DFT results

formula, symmetry, method, remark, result, expt.
tetragonal CuPd₂F₆, No. 136, r2SCAN and HSE06, has imaginary modes, "high-frequency relative permittivity 3.03; index of refraction (n) 1.74; optical anisotropy Δn 0.002; below-bandgap Fresnel reflectance 0.073; electronic polarizability volume 11.3 Å³ per formula unit; ωLO,max 523 cm-1", -
Cd4Te2SeS, I-42m, HSE06, -, high-frequency relative permittivity 6.42; index of refraction (n) 2.53; optical anisotropy Δn 0.005; below-bandgap Fresnel reflectance 0.188; electronic polarizability volume 37.4 Å³ per formula unit, -
orthorhombic Ca₃Ti₂O₇, No. 63, HSE06, -, high-frequency relative permittivity 4.48; index of refraction (n) 2.12; optical anisotropy Δn 0.033; below-bandgap Fresnel reflectance 0.128; electronic polarizability volume 18.3 Å³ per formula unit, "Ca3Ti2O7 (Cmc21): refractive index = 2.22 (at 589 nm, in the basal plane)"
weberite-type La₃NbO₇, No. 62, r2SCAN, -, high-frequency relative permittivity 4.58; lattice contribution to the static dielectric constant 27.3; index of refraction (n) 2.14; optical anisotropy Δn 0.037; below-bandgap Fresnel reflectance 0.132; electronic polarizability volume 21.6 Å³ per formula unit, -
monoclinic zinc orthoborate, No. 15, HSE06, -, high-frequency relative permittivity 2.89; index of refraction (n) 1.70; optical anisotropy Δn 0.101; below-bandgap Fresnel reflectance 0.067; electronic polarizability volume 11.3 Å³ per formula unit, "Zn3(BO3)2 (phase not stated): refractive index = 1.669 (at 589 nm, least principal value)"
tetragonal C₄H₆AgN₃, No. 122, HSE06, -, high-frequency relative permittivity 2.90; index of refraction (n) 1.70; optical anisotropy Δn 0.045; below-bandgap Fresnel reflectance 0.068; electronic polarizability volume 12.5 Å³ per formula unit, -
GaAl3As4, P-43m, r2SCAN, -, high-frequency relative permittivity 8.95; lattice contribution to the static dielectric constant 2.02; index of refraction (n) 2.99; optical anisotropy Δn 0.000; below-bandgap Fresnel reflectance 0.249; electronic polarizability volume 31.7 Å³ per formula unit, "Al0.75Ga0.25As (alloy, F-43m): refractive index = 3.027 (film, at 1550 nm, m-line grating coupling)"
rhombohedral La₂SF₄, No. 166, HSE06, -, high-frequency relative permittivity 3.65; index of refraction (n) 1.91; optical anisotropy Δn 0.065; below-bandgap Fresnel reflectance 0.098; electronic polarizability volume 12.7 Å³ per formula unit, -
monoclinic Na₂PdP₂O₇, No. 15, r2SCAN, -, high-frequency relative permittivity 2.85; lattice contribution to the static dielectric constant 2.46; index of refraction (n) 1.69; optical anisotropy Δn 0.039; below-bandgap Fresnel reflectance 0.066; electronic polarizability volume 14.1 Å³ per formula unit, -
orthorhombic BaSrZnS₃, No. 62, HSE06, -, high-frequency relative permittivity 4.80; index of refraction (n) 2.19; optical anisotropy Δn 0.012; below-bandgap Fresnel reflectance 0.139; electronic polarizability volume 19.9 Å³ per formula unit, -
cubic magnesium hexafluorotitanate, No. 225, r2SCAN, has imaginary modes, "high-frequency relative permittivity 2.14; index of refraction (n) 1.46; optical anisotropy Δn 0.000; below-bandgap Fresnel reflectance 0.035; electronic polarizability volume 7.46 Å³ per formula unit; ωLO,max 738 cm-1", -
orthorhombic BaSrY₄O₈, No. 26, HSE06, -, high-frequency relative permittivity 3.74; index of refraction (n) 1.93; optical anisotropy Δn 0.034; below-bandgap Fresnel reflectance 0.101; electronic polarizability volume 24.1 Å³ per formula unit, -
CaY2ZrO6, R3, r2SCAN, -, high-frequency relative permittivity 3.87; lattice contribution to the static dielectric constant 11.1; index of refraction (n) 1.97; optical anisotropy Δn 0.055; below-bandgap Fresnel reflectance 0.106; electronic polarizability volume 16.4 Å³ per formula unit, -
triclinic iron(II) ultraphosphate, No. 2, r2SCAN+U and HSE06, -, high-frequency relative permittivity 2.51; lattice contribution to the static dielectric constant 2.78; index of refraction (n) 1.58; optical anisotropy Δn 0.013; below-bandgap Fresnel reflectance 0.051; electronic polarizability volume 16.3 Å³ per formula unit, -
tetragonal AgBiF₄, No. 123, HSE06, -, high-frequency relative permittivity 2.96; index of refraction (n) 1.72; optical anisotropy Δn 0.060; below-bandgap Fresnel reflectance 0.070; electronic polarizability volume 8.59 Å³ per formula unit, -
triclinic Ca₂(Se₂O₅)(SeO₃), No. 2, HSE06, -, high-frequency relative permittivity 3.07; index of refraction (n) 1.75; optical anisotropy Δn 0.174; below-bandgap Fresnel reflectance 0.075; electronic polarizability volume 19.1 Å³ per formula unit, -
orthorhombic yttrium chromite, No. 62, HSE06, -, high-frequency relative permittivity 4.60; index of refraction (n) 2.14; optical anisotropy Δn 0.034; below-bandgap Fresnel reflectance 0.132; electronic polarizability volume 7.13 Å³ per formula unit, -
monoclinic NaLiNi(PO₄)F, No. 14, HSE06, -, high-frequency relative permittivity 2.58; index of refraction (n) 1.61; optical anisotropy Δn 0.028; below-bandgap Fresnel reflectance 0.054; electronic polarizability volume 7.83 Å³ per formula unit, -
rhombohedral SrMn(SeO₄)₂, No. 148, HSE06, -, high-frequency relative permittivity 3.03; index of refraction (n) 1.74; optical anisotropy Δn 0.037; below-bandgap Fresnel reflectance 0.073; electronic polarizability volume 15.3 Å³ per formula unit, -
hexagonal Ba₃LaRuIrO₉, No. 186, HSE06, -, high-frequency relative permittivity 5.40; index of refraction (n) 2.32; optical anisotropy Δn 0.294; below-bandgap Fresnel reflectance 0.159; electronic polarizability volume 32.8 Å³ per formula unit, -
monoclinic MnCrSbF₆, No. 15, r2SCAN+U and HSE06, -, high-frequency relative permittivity 2.61; lattice contribution to the static dielectric constant 9.70; index of refraction (n) 1.62; optical anisotropy Δn 0.087; below-bandgap Fresnel reflectance 0.055; electronic polarizability volume 12.2 Å³ per formula unit, -
SrAgBiS3, P21/m, HSE06, -, high-frequency relative permittivity 7.22; index of refraction (n) 2.69; optical anisotropy Δn 0.362; below-bandgap Fresnel reflectance 0.209; electronic polarizability volume 23.5 Å³ per formula unit, -
Ag2SnTeS2, Cmc21, HSE06, -, high-frequency relative permittivity 7.54; index of refraction (n) 2.75; optical anisotropy Δn 0.176; below-bandgap Fresnel reflectance 0.217; electronic polarizability volume 26.3 Å³ per formula unit, -
ZnGaAlO4, Imma, HSE06, -, high-frequency relative permittivity 3.39; index of refraction (n) 1.84; optical anisotropy Δn 0.031; below-bandgap Fresnel reflectance 0.088; electronic polarizability volume 7.31 Å³ per formula unit, -